DFT results

Within DFT (LDA), a neutral C vacancy (V_C) in KBC4N4 (No. 88) (40 atoms per supercell) is found to have a net magnetic moment of the simulation cell (spin only) of 2 Bohr magnetons and a maximum spin magnetic moment on a single atom of 1.941 Bohr magnetons. VHf3S2Se6 (No. 8) was studied in r2SCAN+D3(BJ), where its DOS within ~0.4 eV of E_F equals 0.270 states/eV per atom, its spin polarization around the Fermi energy equals 62.54 % and its maximum spin magnetic moment on a single atom equals 1.285 Bohr magnetons. SrCa3Ru2Ga2 intermetallic (No. 8) was studied in HSE03, where its calculated electronic band gap equals 0.0 eV. A neutral Mg vacancy (V_Mg) (next to 4 Te) in Mg4STe3 (No. 25) (32-site supercell, all Δμ = 0 relative to the elemental phases) was studied in MS1 (remark: doubtful: it includes the strain energy of another functional's geometry), where its ΔE_f equals 4.2 eV. Within HSE06+D3, a sheet of TeSe2 (R-3m) (5 layers) is found to have a mean nearest-neighbor separation of 2.789 angstrom, a geometric thickness (center to center of the outermost atoms) of 28.87 angstrom and a mean layer spacing of 6.399 angstrom. Mg2Cd3AgCu2 (C222) was studied in SevenNet-l3i5 (machine-learned potential), where its polycrystalline shear modulus in the Voigt-Reuss-Hill approximation equals 11.69 GPa, its Young's modulus (Voigt–Reuss–Hill average) equals 33.25 GPa, its highest zone-center phonon frequency of the computed cell equals 249.2 1/cm, its VRH Poisson's ratio equals 0.423, its polycrystalline longitudinal sound velocity equals 3.484 km s⁻¹ and its aggregate shear-wave velocity V_S equals 1.274 km s⁻¹. Within DFT-HSE06, a (1 0 0)-oriented surface of zirconium tantalum carbide Zr3Ta2C5 (No. 12) (14.0 Å slab) is found to have a DOS within ~0.2 eV of E_F of 0.282 states/eV per atom. KCaSbI6 (P312) was studied in DFT-PBEsol, where its electron effective mass m* equals 0.94 m_0. HfRuCoAl intermetallic (No. 44) was studied in DFT (LDA), where its DOS within ~0.4 eV of E_F equals 0.271 states/eV per atom. Within DFT-r2SCAN, NaLuRhSb (Imm2) is found to have an incompressibility of 97 GPa. RuNi2Ga3 intermetallic (No. 123) was studied in MACE-MPA-0 (machine-learned potential), where its E_form equals -0.4 eV atom⁻¹. Within DFT-HSE06, the gallium aluminum nitride Ga4Al3N7 (No. 8) is found to have a lattice constant a of 13.67 angstrom, a unit cell dimension b of 3.142 angstrom, a cell parameter along the c axis of 7.690 angstrom and a β angle of the conventional unit cell of 111.9 °. A neutral native C interstitial (C_i) in zirconium aluminum carbide Zr4AlC3 (No. 194) (48-site supercell, all Δμ = 0 relative to the elemental phases) was studied in r2SCAN+SOC, where its ΔE_f equals 0.3 eV. MoCo3 (I4/mmm) was studied in SOGGA, where its DOS within ~0.4 eV of E_F equals 1.157 states/eV per atom, its spin polarization around the Fermi energy equals -19.49 % and its maximum spin magnetic moment on a single atom equals 1.027 Bohr magnetons. Within DFT-r2SCAN, Mg on the Zn site (Mg_Zn) in β-MoZnO4 (1 of 8 replaced) is found to have a lattice constant a of 4.679 angstrom, a unit cell dimension b of 5.737 angstrom, a cell parameter along the c axis of 4.871 angstrom, an average distance from the impurity site to the 6 nearest atoms of 2.093 angstrom and a per-atom volume change ΔV/V_0 of 0.015 %. A (0 1 0)-oriented surface of magnesium zinc silicide Mg2ZnSi (No. 38) (11.7 Å slab) was studied in WC, where its vacuum work function equals 3.6 eV. Within TM, the hafnium ruthenium silicide Hf2RuSi2 (No. 127) (remark: doubtful: it includes the strain energy of another functional's geometry) is found to have an E_form of -1.0 eV atom⁻¹. Within r2SCAN+D3(BJ)-ATM, a neutral Zr-on-Te antisite defect (Zr_Te) in a sheet of zirconium telluride ZrTe (36 atoms per supercell) (remark: doubtful) is found to have a net magnetic moment of the simulation cell (spin only) of 2.001 Bohr magnetons. Within DFT-PBEsol, Al5P4Sb (No. 160) is found to have a DOS within ~0.4 eV of E_F of 0.063 states/eV per atom. A (0001)-oriented surface of CmCl3 (No. 176) (6.2 Å slab) was studied in HISS (remark: doubtful: it includes the strain energy of another functional's geometry), where its surface energy σ equals 0.4 J m-2. The (100) surface of Y2ZrP3 (I4/mmm) (3.9 Å film) was studied in HSEsol+SOC, where its DOS within ~0.2 eV of E_F equals 0.224 states/eV per atom. Mo on the S site (Mo_S) in gallium sulfide GaS (No. 166) (1 of 14 replaced) was studied in DFT-PBEsol (remark: doubtful: it includes the strain energy of another functional's geometry), where its substitution energy E_sub equals 5.4 eV. Within DFT-r2SCAN, Ca substituting for Y (14-fold site) in Y5Pd4In (P4/mmm) (1 in 20) is found to have a lattice constant a of 3.516 angstrom, a cell parameter along the c axis of 18.18 angstrom, an average distance from the impurity site to the 14 nearest atoms of 3.297 angstrom and a per-atom volume change ΔV/V_0 of 0.043 %. Within BEEF-vdW, Ca on the Mg site (Ca_Mg) in magnesium lanthanum copper silicide MgLa2Cu4Si3 (No. 115) (1 of 4 replaced) is found to have a DOS within ~0.4 eV of E_F of 0.450 states/eV per atom.